According to r²SCAN+rVV10, CoSbTe3 (Pnma) has an average Bader volume of Co of 12.4 Å³, an average Bader volume of Sb of 26.6 Å³ and an average Bader volume of Te of 30.7 Å³.
At the r²SCAN level, GaRh5Ca2Ge2 (P4/mbm) shows an average Bader volume of Ca of 12.1 Å³, an average Bader volume of Rh of 19.7 Å³, an average Bader volume of Ga of 14.1 Å³ and an average Bader volume of Ge of 13.5 Å³.
According to r²SCAN+rVV10, SmBr3 (Cmcm) has an average Bader volume of Sm of 17.7 Å³ and an average Bader volume of Br of 33.0 Å³.
At the r²SCAN level, In2AuIr2La5 (P4/mbm) shows an average Bader volume of La of 24.0 Å³, an average Bader volume of Ir of 28.7 Å³, an average Bader volume of Au of 33.7 Å³ and an average Bader volume of In of 36.8 Å³.
At the r²SCAN+U level, VSb3(PO4)6 (P1) shows an average Bader volume of V of 7.7 Å³, an average Bader volume of Sb of 8.5 Å³, an average Bader volume of P of 2.8 Å³ and an average Bader volume of O of 15.8 Å³.
According to r²SCAN, PaGdBa2O6 (C2/m) has an average Bader volume of Ba of 24.2 Å³, an average Bader volume of Gd of 14.4 Å³, an average Bader volume of Pa of 15.4 Å³ and an average Bader volume of O of 15.3 Å³.
At the r²SCAN+rVV10 level, C14H18ClN3O4 (P-1) shows an average Bader volume of C of 9.6 Å³, an average Bader volume of H of 4.4 Å³, an average Bader volume of O of 18.3 Å³, an average Bader volume of N of 12.2 Å³ and an average Bader volume of Cl of 34.9 Å³.
According to r²SCAN, Sn2InSr (P4/mmm) has an average Bader volume of Sr of 21.4 Å³, an average Bader volume of In of 25.8 Å³ and an average Bader volume of Sn of 35.5 Å³.
According to r²SCAN, RhLaTeO6 (P-31c) has an average Bader volume of La of 19.3 Å³, an average Bader volume of Rh of 12.1 Å³, an average Bader volume of Te of 8.7 Å³ and an average Bader volume of O of 13.9 Å³.
According to r²SCAN, Pt3V2Se8 (Pbam) has an average Bader volume of Pt of 19.9 Å³, an average Bader volume of V of 9.5 Å³ and an average Bader volume of Se of 25.9 Å³.
At the r²SCAN level, BiAlMg14 (Amm2) shows an average Bader volume of Mg of 16.4 Å³, an average Bader volume of Al of 47.8 Å³ and an average Bader volume of Bi of 47.6 Å³.
At the r²SCAN+rVV10 level, C6H16N2O7P2Zn (P-1) shows an average Bader volume of N of 8.6 Å³, an average Bader volume of H of 4.7 Å³, an average Bader volume of Zn of 10.7 Å³, an average Bader volume of C of 8.4 Å³, an average Bader volume of P of 3.4 Å³ and an average Bader volume of O of 17.1 Å³.